At the PET-OMat-S (machine-learned potential) level, Y$_4$BiP$_3$S$_4$ (No. 121) shows a formation enthalpy of -1.46 eV/atom.
At the r²SCAN level, a hafnium-on-zirconium substitution in Y$_3$Zr$_3$TaN$_8$ (No. 166) (1/12 substitution) shows a DOS within ~0.4 eV of E$_F$ of 0.175 states/eV per atom.
At the HSE06 level, Ti$_3$B$_3$N (No. 63) shows a calculated E$_g$ of 0.00 eV.
According to r²SCAN, a silicon-on-arsenic substitution in La$_6$As$_2$P$_3$Se (No. 2) (1/6 substitution) (remark: doubtful: the average over energy may be far from the value at the Fermi level itself, and can even change the other way) has a DOS within ~0.4 eV of E$_F$ of 0.191 states/eV per atom.
According to r²SCAN, HfZr2TiC2N2 (C2/m) has a volume of 11.8 Å^3/atom.
According to r2SCAN+rVV10+SOC, the (101) face of PtAu$_4$Cu$_5$ (No. 123) (d$_{slab}$ = 11.0 Å) has an E$_{vac}$ − E$_F$ of 4.97 eV.
According to r²SCAN, the (100) surface of Sr2SbBr (I41/amd) (9.7 Å film) has a calculated smallest direct gap of 1.535 eV.
According to PBEsol, the (100) face of YbFe$_4$Ge$_2$ (No. 136) (d$_{slab}$ = 10.6 Å) has a highest spin magnetic moment among all atomic sites of 2.067 μ_B.
According to PBEsol, Ru2NiCu5 (P3m1) has a lowest Γ-point phonon frequency excluding acoustic modes (imaginary reported as negative) of 44.22 1/cm.
According to r²SCAN, La$_2$YLuO$_6$ (No. 146) has a conduction-band effective mass of 0.61 m0.
According to LDA, a sheet of MoReS2Se2 (Pm) (2 layers) has an E$_{vac}$ − E$_F$ of 4.53 eV.
At the r²SCAN level, a manganese-on-vanadium substitution in VIn$_2$AlO$_6$ (No. 146) (1/4 substitution) shows a lattice constant a of 5.221 angstrom, a lattice parameter c of 13.72 angstrom, a ⟨d⟩ from the doped site to its 6 NNs of 2.122 angstrom and a change in average atomic volume of 0.526 %.
At the HISS level, a 2D sheet of MgBi$_2$Te$_4$ (No. 166) (layer count 2) shows a calculated E$_g$ of 1.52 eV.
According to PBEsol, the (101) face of NbMoN (No. 129) (d$_{slab}$ = 11.4 Å) has a calculated E$_g$ of 0.00 eV.
At the HSE06 level, a hafnium-on-titanium substitution in ScTi$_2$Al$_4$ (No. 139) (1/8 substitution) shows a substitution energy of 0.32 eV.
At the HISS level, the (001) face of Sc$_3$Se$_2$S (No. 71) (d$_{slab}$ = 17.1 Å) shows a DOS within ~0.2 eV of E$_F$ of 0.359 states/eV per atom.